First-principles data

compound, symmetry, case, method, remark, result, experimental value
matlockite-type BaFCl, P4/nmm, "Br substituting for Cl, 1 in 8", GGA-PBEsol, -, calculated widest gap near the Fermi level 5.183 eV; calculated gap between filled and empty levels 5.183 eV, -
Sn5SSe4, R-3m, "(11-20) surface, 6.3 Å film", LDA, -, calculated band gap 0.00 eV, -
Co4TiW, "P-6m2, hexagonal", -, MACE-MPA-0 (machine-learned potential), -, bulk modulus 197 GPa, -
Ge3SSeTe, P3m1, "(11-20) surface, 4.0 Å film", GGA-PBE, doubtful: it includes the strain energy of another functional's geometry, surface energy 0.09 J/m², -
(11-20) PbSb2O6-type CaO6Sb2 surface, -, t_film = 5.3 Å, r²SCAN, -, calculated band gap 2.34 eV, "bulk CaO6Sb2 (layered structure, P-31m): band gap 3.6 eV"
LiPt7, "Fm-3m, cubic", "Ag substitutional on Pt (next to 2 Li and 10 Pt), site fraction 1/28", PET-OMat-S (machine-learned potential), -, substitution energy 0.41 eV, -
W3MoS5Se3, Cm, "Bi substituting for Se (site 1 of 3), 1 in 6", PBE+D3(BJ), "doubtful: the moment doesn't fit the electron count, so bands are partly filled on this k-mesh", net spin moment of the cell 0.721 μB; largest spin moment on one atom 0.087 μB, -
(11-20) MoN2W surface, "P3m1, trigonal", t_film = 7.0 Å, LDA, -, surface energy 2.93 J/m², -
Ge5Si9, "Cm, monoclinic", "neutral Ge vacancy (site 3 of 5), 42-atom simulation cell, Si-rich chemical potentials", GGA-PBEsol, doubtful: it includes the strain energy of another functional's geometry, formation energy 2.10 eV, -
NiCu2, Immm, -, GGA-PBEsol, -, formation energy 0.02 eV per atom, -
(110) chalcopyrite MgN2Si surface, -, t_film = 6.5 Å, AM05, doubtful: it includes the strain energy of another functional's geometry, surface energy 2.08 J/m², -
Bi2SSb2Se3Te2, "Pm, monoclinic", -, PBEsol+D3(BJ), doubtful: the gap is so narrow that the bands may be inverted, mean electron effective mass 0.13 electron masses, -
Cd3MgO5Zn, "Cm, monoclinic", -, PBE+D3(BJ), doubtful: it includes the strain energy of another functional's geometry, energy of mixing from MgZn4O5 and MgCd4O5 in the Cm structure 7.562 meV/atom, -
(10-10) C3NbTa2 surface, "P-3m1, trigonal", t_film = 10.9 Å, GGA-PBEsol, -, mean distance to the nearest neighbour 2.114 Å; distance between the film's outermost nuclei 9.676 Å; shortest distance between two atoms 2.011 Å, -
AlBIn2N4, "I-4, tetragonal", "Cd substitutional on In (site 2 of 2), site fraction 1/10", GGA-PBEsol, -, lattice constant a 4.583 Å; lattice constant c 8.457 Å; mean distance from the doped site to its 4 nearest neighbours 2.248 Å; change in volume per atom 0.009 %, -
Mo2S5Se3W2, "P3m1, trigonal", -, LDA, -, calculated widest gap near the Fermi level 0.298 eV; calculated gap between filled and empty levels 0.298 eV, -
Ti3Mo3Co7, R3m, "Fe substituting for Co (next to 6 Co), 14.3% Fe", GGA-PBEsol, -, lattice constant a 4.692 Å; lattice constant c 25.18 Å; mean distance from the doped site to its 6 nearest neighbours 2.344 Å; change in volume per atom 0.182 %, -
Mg3Al, P63/mmc, -, GGA-PBE, -, volume 21.0 Å³ per atom, -
HfS4V, "P-3m1, trigonal", -, rev-vdW-DF2, -, lattice constant a 3.452 Å; lattice constant c 11.37 Å, -
(111) CdH2 surface, "Fm-3m, cubic", t_film = 11.7 Å, GGA-PBE, doubtful: it includes the strain energy of another functional's geometry, surface energy -0.43 J/m², -
PtSi4TiZr2, "Pm, monoclinic", -, PET-OMat-S (machine-learned potential), -, bulk modulus 141 GPa, -
BiBrO, -, "Pb substitutional on Bi in a sheet, site fraction 1/8", GGA-PBEsol, doubtful, ionization potential 6.79 eV, -
(001) Cu5Zn2 surface, "C2/m, monoclinic", t_film = 11.6 Å, PET-OMat-S (machine-learned potential), -, surface energy 1.54 J/m², -
CGeSn2, "R3m, rhombohedral", -, PET-OMat-S (machine-learned potential), -, lowest optical phonon at the zone centre (negative if imaginary) 66.52 cm⁻¹, -
(11-20) C2Na2Pd surface, "P-3m1, trigonal", t_film = 4.5 Å, r²SCAN, -, mean distance to the nearest neighbour 1.871 Å; distance between the film's outermost nuclei 2.339 Å; shortest distance between two atoms 1.262 Å, -
HgSr, "Pm-3m, cubic", "In substitutional on Hg, site fraction 1/16", GGA-PBE, -, density of states within about 0.4 eV of the Fermi level 0.693 states/eV per atom, -
CHfN3Zr3, "Amm2, orthorhombic", "neutral C vacancy, periodic cell with 32 atoms", r²SCAN, -, density of states within about 0.4 eV of the Fermi level 0.295 states/eV per atom, -
(010) Al2CuMg surface, "Cmcm, orthorhombic", t_film = 9.2 Å, PBE+D4, -, work function 3.67 eV, -
Ga4In2S3Se3, "Cm, monoclinic", "2D sheet, 1L", r2SCAN+D3(BJ), -, cleavage energy 0.26 J/m², -
4H-CSi, -, "N substitutional on C (site 2 of 2), site fraction 1/16", GGA-PBEsol, doubtful, net spin moment of the cell 0.183 μB; largest spin moment on one atom 0.011 μB, -
CoRh, "P-6m2, hexagonal", "Ni substitutional on Co, site fraction 1/18", GGA-PBEsol, -, substitution energy -0.03 eV, -
(001) Ge2Th surface, "Cmcm, orthorhombic", t_film = 6.0 Å, GGA-PBEsol, -, surface energy 1.26 J/m², -